Simulation summary

When GaIn5Zn2Sr2 in Amm2 is calculated with PBEsol, the ΔEf is -0.35 eV per atom. When the (10-10) surface of MoNi3 in P63/mmc (13.0 Å film) is calculated with SevenNet-l3i5 (machine-learned potential), the surface energy is 2.22 J/m^2. We ran HSE06 on the (1 0 0) surface of RuRb2Cl5Br in I4mm (t_film = 3.5 Å) and found that its valence band maximum below the vacuum level is 6.97 eV. We ran PBEsol on Ta4NbW5 in P4/mmm and found that its mean density of states in a window of roughly ±0.2 eV centred on EF is 0.678 states/eV per atom, its VRH shear modulus G is 80.89 GPa, its Hill-averaged Young's modulus is 220.0 GPa, its C11 is 385.0 GPa, its C12 is 195.8 GPa and its C13 is 201.2 GPa. When the (010) surface of FeAuSb4 in P21/c (12.8 Å film) is calculated with PBEsol, the total magnetic moment per atom is 0.09 Bohr magnetons per atom. When the As_C defect in AgNCO in P2_1/m (1/8 substitution) is calculated with PBE0-1/3 (remark: doubtful), the calculated largest spacing between adjacent energy levels near the Fermi level is 2.908 eV. When GaCd2LiTe4 in I-42m is calculated with PBEsol+D3(BJ), the Debye temperature (elastic) is 164.5 K. When the (1 1 0) surface of Au2Ba in I4_1/amd (t_film = 4.7 Å) is calculated with PBEsol, the calculated energy gap is 0.00 eV. We ran N12-SX on a sheet of Pt3SeS5 in Cm (2 layers) (remark: doubtful) and found that its valence band maximum below the vacuum level is 5.84 eV. We ran PBEsol+DMFT on spinel VMg2O4 and found that its highest long-lived on-site d-electron moment in the paramagnetic (PM) phase is 0.970 Bohr magnetons and its largest instantaneous d-shell moment m_inst is 1.526 Bohr magnetons. When PdNiMn2 in P4/mmm is calculated with r²SCAN+rVV10 (remark: doubtful: it relaxed to a cell whose proportions differ from the given one's by over 8%), the calculated energy gap is 0.00 eV. We ran r2SCAN on the Ru_Zn defect in ilmenite SnZnO3 (1/8 substitution) and found that its total spin moment per cell is 0.074 Bohr magnetons and its highest spin magnetic moment among all atomic sites is 0.057 Bohr magnetons. When the (11-20) surface of Zn4MgS4Te in R3m (t_film = 7.9 Å) is calculated with HISS, the electron affinity is 2.99 eV. We ran PBEsol on the (0 1 0) surface of Cd3PbS4 in Cm (t_film = 6.3 Å) and found that its valence band maximum below the vacuum level is 5.20 eV. When the Vac_C^0 defect (next to 6 Mo) in Ga2Mo3VC2 in P3m1 (32-atom cell, chemical potentials of the pure elements) is calculated with HSE06 (remark: doubtful: it includes the strain energy of another functional's geometry), the formation energy is -0.11 eV. We ran HSE06 on the Sb_Te defect (next to 2 Cd and 2 Zn) in Zn2Cd2SeTe3 in P-4m2 (1/12 substitution) and found that its substitution energy E_sub is 1.86 eV.